Crystal; System; Functional; Remark; Result
H interstitial near the amorphous Al2O3/amorphous In3GaZn2O8 interface; site in a-Al2O3 at 0.5 Å from interface no. 2, bound to 1 O in the +1 state and to 1 In plus 1 Zn in the -1 state; r2SCAN meta-GGA; "one site in one model; one charge is only metastable; its depth differs with its charge; the same calculation in HSE06 missed its lab check"; "+1/0 trap level above the valence band edge of amorphous In3GaZn2O8 4.73 eV; +1/-1 trap level above the valence band edge of amorphous In3GaZn2O8 2.58 eV"
oxygen vacancy near the a-HfO2/a-In3GaZn2O8 interface; 2.0 Å deep in the a-HfO2 layer measured from interface 1, bonded to 2 Hf and 1 Zn; HSE06 hybrid DFT; "one site in one model; one charge is only metastable; the carrier is trapped on other atoms nearby; not converged with the cell's size; a lower structure may be missing; this method missed its lab check"; "+2/+1 trap level above the valence band edge of amorphous In3GaZn2O8 2.99 eV; separation between the amorphous In3GaZn2O8 conduction-band edge and the +2/+1 trap level, E_C − E_t -0.73 eV; +2/+1 trap level above the valence band edge of amorphous HfO2 3.43 eV; separation between the amorphous HfO2 conduction-band edge and the +2/+1 trap level, E_C − E_t 2.13 eV"